Calculated properties

r²SCAN+rVV10 shifted to the HSE06 gap predicts that CrPSe2S2 (space group #12) has a computed excess of the optical onset over the energy gap of 0.52 eV, a direct absorption onset at α = 10 μm⁻¹ of 2.62 eV, a direct optical absorption coefficient α at λ = 589 nm of 0.18 per μm and an ideal solar cell efficiency η (thickness L = 0.5 μm, direct absorption) of 13.2 %.

r²SCAN shifted to the HSE06 gap gives Tl2RhNp3O12 (space group #1) a computed excess of the optical onset over the energy gap of 0.00 eV, a direct absorption onset at α = 10 μm⁻¹ of 1.47 eV, a direct optical absorption coefficient α at λ = 589 nm of 0.026 per μm and an ideal solar cell efficiency η (thickness L = 0.5 μm, direct absorption) of 26.1 %.

r²SCAN shifted to the HSE06 gap gives Sc2Pd2BiSb (space group #6) a computed excess of the optical onset over the energy gap of 0.70 eV, a direct absorption onset at α = 10 μm⁻¹ of 1.18 eV, a direct optical absorption coefficient α at λ = 589 nm of 38 per μm and an ideal solar cell efficiency η (thickness L = 0.5 μm, direct absorption) of 6.1 %.

r²SCAN+U shifted to the HSE06 gap gives CuFeTeO6 (space group #102) a computed excess of the optical onset over the energy gap of 0.16 eV, a direct absorption onset at α = 10 μm⁻¹ of 1.82 eV, a direct optical absorption coefficient α at λ = 589 nm of 15 per μm and an ideal solar cell efficiency η (thickness L = 0.5 μm, direct absorption) of 24.6 %.

r²SCAN shifted to the HSE06 gap predicts that KNaNbF6 (space group C2/c) has a computed excess of the optical onset over the energy gap of 0.09 eV, a direct absorption onset at α = 10 μm⁻¹ of 8.30 eV, a direct optical absorption coefficient α at λ = 589 nm of 0.00 per μm and an ideal solar cell efficiency η (thickness L = 0.5 μm, direct absorption) of 2.0 %.

r²SCAN+rVV10 shifted to the HSE06 gap predicts that HgCdTe2 (space group #122) has a computed excess of the optical onset over the energy gap of 0.04 eV, a direct absorption onset at α = 10 μm⁻¹ of 2.08 eV, a direct optical absorption coefficient α at λ = 589 nm of 10 per μm and an ideal solar cell efficiency η (thickness L = 0.5 μm, direct absorption) of 23.8 %.

r²SCAN+rVV10 shifted to the HSE06 gap predicts that Ba2MnAs2 (space group #72) has a computed excess of the optical onset over the energy gap of 0.19 eV, a direct absorption onset at α = 10 μm⁻¹ of 1.88 eV, a direct optical absorption coefficient α at λ = 589 nm of 20 per μm and an ideal solar cell efficiency η (thickness L = 0.5 μm, direct absorption) of 29.0 %.

r²SCAN+U+rVV10 shifted to the HSE06 gap gives Cs3InV2Cl9 (space group #12) a computed excess of the optical onset over the energy gap of 0.01 eV, a direct absorption onset at α = 10 μm⁻¹ of 0.94 eV, a direct optical absorption coefficient α at λ = 589 nm of 0.00 per μm and an ideal solar cell efficiency η (thickness L = 0.5 μm, direct absorption) of 11.4 %.

r²SCAN shifted to the HSE06 gap gives Rb2PdC2 (space group P-3m1) a computed excess of the optical onset over the energy gap of 0.00 eV, a direct absorption onset at α = 10 μm⁻¹ of 2.49 eV, a direct optical absorption coefficient α at λ = 589 nm of 0.00 per μm and an ideal solar cell efficiency η (thickness L = 0.5 μm, direct absorption) of 14.2 %.

r²SCAN shifted to the HSE06 gap gives RhSbO4 (space group #14) a computed excess of the optical onset over the energy gap of 0.14 eV, a direct absorption onset at α = 10 μm⁻¹ of 3.53 eV, a direct optical absorption coefficient α at λ = 589 nm of 0.00 per μm and an ideal solar cell efficiency η (thickness L = 0.5 μm, direct absorption) of 10.6 %.

r²SCAN shifted to the HSE06 gap with spin–orbit coupling gives Cs2PuO5 (space group P4/mmm) a computed excess of the optical onset over the energy gap of 0.09 eV, a direct absorption onset at α = 10 μm⁻¹ of 3.42 eV, a direct optical absorption coefficient α at λ = 589 nm of 4.0 per μm and an ideal solar cell efficiency η (thickness L = 0.5 μm, direct absorption) of 18.2 %.

r²SCAN+rVV10 shifted to the HSE06 gap predicts that Tl5PS4Br2 (space group #38) has a computed excess of the optical onset over the energy gap of 0.50 eV, a direct absorption onset at α = 10 μm⁻¹ of 3.11 eV, a direct optical absorption coefficient α at λ = 589 nm of 0.12 per μm and an ideal solar cell efficiency η (thickness L = 0.5 μm, direct absorption) of 12.7 %.

r²SCAN+rVV10 shifted to the HSE06 gap predicts that K5CuAs2 (space group #194) has a computed excess of the optical onset over the energy gap of 0.65 eV, a direct absorption onset at α = 10 μm⁻¹ of 2.19 eV, a direct optical absorption coefficient α at λ = 589 nm of 7.9 per μm and an ideal solar cell efficiency η (thickness L = 0.5 μm, direct absorption) of 18.4 %.

r²SCAN+rVV10 shifted to the HSE06 gap predicts that Ba(O2)F3 (space group #2) has a computed excess of the optical onset over the energy gap of 0.01 eV, a direct absorption onset at α = 10 μm⁻¹ of 2.93 eV, a direct optical absorption coefficient α at λ = 589 nm of 0.00 per μm and an ideal solar cell efficiency η (thickness L = 0.5 μm, direct absorption) of 8.9 %.

r²SCAN+rVV10 shifted to the HSE06 gap predicts that Rb2HgCdCl6 (space group I4/m) has a computed excess of the optical onset over the energy gap of 0.99 eV, a direct absorption onset at α = 10 μm⁻¹ of 3.96 eV, a direct optical absorption coefficient α at λ = 589 nm of 0.00 per μm and an ideal solar cell efficiency η (thickness L = 0.5 μm, direct absorption) of 2.0 %.

r²SCAN+rVV10 shifted to the HSE06 gap gives GaAl2Te3 (space group #12) a computed excess of the optical onset over the energy gap of 0.29 eV, a direct absorption onset at α = 10 μm⁻¹ of 3.05 eV, a direct optical absorption coefficient α at λ = 589 nm of 0.49 per μm and an ideal solar cell efficiency η (thickness L = 0.5 μm, direct absorption) of 16.5 %.